Calculated properties

monoclinic XeC2O4F2 [#12], at p = 1.5 GPa by HSE06+D3(BJ) → effective mass of electrons 2.02 m_e
orthorhombic ordered Ga0.8Al0.2P0.4As0.6 [#44], -2.4% (010) biaxial strain by DFT-PBEsol → effective mass of electrons 0.36 m_e
orthorhombic BaAgLiSe2 [#67] by DFT-r2SCAN (remark: doubtful) → effective mass of electrons 0.23 m_e
tetragonal BeCN2 [#122], -0.75% (001) biaxial strain by DFT-r2SCAN → effective mass of electrons 0.91 m_e
orthorhombic InGa2Sc3N6 [#38] by DFT-PBEsol → effective mass of electrons 0.10 m_e
trigonal LaGaN2 [#152], ε_[0001] = -3.6%, uniaxial by TASK → effective mass of electrons 1.12 m_e
monoclinic C4O2Se4 [#14] by EV93 → effective mass of electrons 2.04 m_e
RbK2Cu3As2 [R-3m] by DFT (LDA) → effective mass of electrons 0.39 m_e
tetragonal Cu2ZnO4 [#88], (001) in-plane biaxial strain of +2.4%, no out-of-plane cell relaxation by DFT-PBEsol (remark: doubtful) → effective mass of electrons 3.87 m_e
ZnBi2S4 [P-3m1] by vdW-DF → effective mass of electrons 0.79 m_e
rhombohedral InF3 [#167], -1% (0001) biaxial strain by DFT-r2SCAN → effective mass of electrons 0.50 m_e
monoclinic FeSbSe [#14], +2.4% (001) biaxial strain by DFT-r2SCAN → effective mass of electrons 1.90 m_e
orthorhombic Ca3CdS4 [#47] by DFT-PBEsol → effective mass of electrons 0.26 m_e
Mg2In2O5 [P63/mmc] by DFT-r2SCAN → effective mass of electrons 0.28 m_e
wurtzite GaAs, -3% (11-20) biaxial strain by DFT-HSE06 → effective mass of electrons 0.15 m_e [experimental value: unstrained GaAs (phase not stated): electron mass 0.067 m_e (Γ minimum)]
monoclinic SiH3F [#14] by TASK → effective mass of electrons 1.21 m_e
tetragonal Hg2Zn5O7 [#119] by HSE12s+SOC → effective mass of electrons 0.23 m_e
C6H6In2Cl2Se4 [P-1], at 1 GPa by r2SCAN+D3(BJ) → effective mass of electrons 0.99 m_e
tetragonal BeCdGeO4 [#82] by DFT-PBEsol → effective mass of electrons 0.31 m_e
monoclinic ordered RbTe0.75Se0.25 [#6] by revTPSS → effective mass of electrons 0.85 m_e
delafossite LaCuO2 [#166], -3% (11-20) biaxial strain by vdW-DF → effective mass of electrons 0.81 m_e
triclinic H3Se2 [#1], at p = 2 GPa by TASK → effective mass of electrons 0.42 m_e
SnCdTe2 [R3m] by DFT-PBEsol → effective mass of electrons 0.43 m_e
hexagonal InPO4 [#180] by LAK → effective mass of electrons 0.49 m_e